* second transition state in the aqueous cleavage of the Ge-N bond of Ge(OH)3-NHGeH3 (a cluster model of germanium oxynitride) by HF, 3 further explicit waters, etchant at 1 mol/L, associative path; at this point: Ge-N breaks: B3LYP-D4/C-PCM interatomic distance r(Ge-N) for the bond to the departing group 2.962 Å, imaginary-mode frequency νi (magnitude) 131 cm^-1
* gaseous Ge(NMe2)⁻, triplet, anion of: (dimethylamido)germanium: ωB97X-D3(BJ) (remark: a ground state's spin is unsure) R_Ge–N 1.941 Å
* gaseous Ge(NMe2)2: PBE0-D3(BJ) distance from the central Ge to the ligand N atom 1.842 Å, intrinsic atomic orbital charge on the central Ge 0.53 e, QTAIM atomic charge q(Ge) at the central atom 1.06 e
* third transition state in the aqueous cleavage of the Ge-N bond of Ge(OH)3-NHGe(OH)3 (a cluster model of the oxidised surface of a nitride of Ge) by OH⁻, 3 further explicit waters, etchant at 1 mol/L, associative path; at this point: H transfer: B3LYP-D4/C-PCM interatomic distance r(Ge-N) for the bond to the departing group 2.235 Å, imaginary-mode frequency νi (magnitude) 340 cm^-1
* intermediate in the aqueous cleavage of the Ge-N bond of Ge(OH)3-NHGeH3 (a cluster model of germanium oxynitride) by HF with H3O⁺, 3 further explicit waters, etchant at 1 mol/L, its parts already together, associative path; at this point: adduct: B3LYP-D4/C-PCM interatomic distance r(Ge-N) for the bond to the departing group 2.004 Å, new-bond length d(Ge–F) 1.880 Å, entering group–reaction centre–leaving group bond angle 178 °
* the first intermediate in the aqueous cleavage of the Ge-N bond of Ge(OH)3-NH2 (a cluster model of the oxidised surface of a nitride of Ge) by acid hydrolysis with H3O⁺, 3 further explicit waters, etchant at 1 mol/L, associative path; at this point: adduct: B3LYP-D4/C-PCM interatomic distance r(Ge-N) for the bond to the departing group 2.018 Å
* the first transition state in the aqueous cleavage of the Ge-N bond of Ge(OH)3-NHGe(OH)3 (a cluster model of the oxidised surface of a nitride of Ge) by F⁻, 3 further explicit waters, etchant at 1 mol/L, associative path; at this point: Ge-F forms: B3LYP-D4/C-PCM interatomic distance r(Ge-N) for the bond to the departing group 1.850 Å, imaginary-mode frequency νi (magnitude) 100 cm^-1, bond-forming Ge–F distance 2.484 Å, bond angle between the attacking and departing groups 84 °
* fourth transition state in the aqueous cleavage of the Ge-N bond of Ge(OH)3-NHGeH3 (a cluster model of germanium oxynitride) by OH⁻, 3 further explicit waters, etchant at 1 mol/L, associative path; at this point: Ge-N breaks: B3LYP-D4/C-PCM interatomic distance r(Ge-N) for the bond to the departing group 2.461 Å, imaginary-mode frequency νi (magnitude) 101 cm^-1
* gaseous GeN⁺, triplet, cation of: germanium mononitride: ωB97X-D3(BJ) R_Ge–N 1.894 Å
* gaseous Ge(NHMe)4: PBE0-D3(BJ) distance from the central Ge to the ligand N atom 1.825 Å, intrinsic atomic orbital charge on the central Ge 1.34 e, QTAIM atomic charge q(Ge) at the central atom 2.20 e
* the first transition state in the aqueous cleavage of the Ge-N bond of Ge(OH)3-NHGeH3 (a cluster model of germanium oxynitride) by OH⁻, 3 further explicit waters, etchant at 1 mol/L, associative path; at this point: Ge-O forms and H transfer: B3LYP-D4/C-PCM interatomic distance r(Ge-N) for the bond to the departing group 1.849 Å, imaginary-mode frequency νi (magnitude) 223 cm^-1, bond-forming Ge–O distance 2.238 Å, bond angle between the attacking and departing groups 87 °
* the intermediate in the aqueous cleavage of the Ge-N bond of Ge(OH)3-NH2 (a cluster model of the oxidised surface of a nitride of Ge) by HCl, 3 further explicit waters, etchant at 1 mol/L, its parts already together, associative path; at this point: adduct: B3LYP-D4/C-PCM interatomic distance r(Ge-N) for the bond to the departing group 2.005 Å, new-bond length d(Ge–Cl) 2.382 Å, entering group–reaction centre–leaving group bond angle 180 °
* third intermediate in the aqueous cleavage of the Ge-N bond of Ge(OH)3-NH2 (a cluster model of the oxidised surface of a nitride of Ge) by F⁻, 3 further explicit waters, etchant at 1 mol/L, associative path; at this point: adduct: B3LYP-D4/C-PCM interatomic distance r(Ge-N) for the bond to the departing group 2.098 Å, new-bond length d(Ge–F) 1.890 Å, entering group–reaction centre–leaving group bond angle 169 °
* second transition state in the aqueous cleavage of the Ge-N bond of Ge(OH)3-NHGeH3 (a cluster model of germanium oxynitride) by acid hydrolysis with H3O⁺, 3 further explicit waters, etchant at 1 mol/L, associative path; at this point: H transfer: B3LYP-D4/C-PCM interatomic distance r(Ge-N) for the bond to the departing group 2.047 Å, imaginary-mode frequency νi (magnitude) 558 cm^-1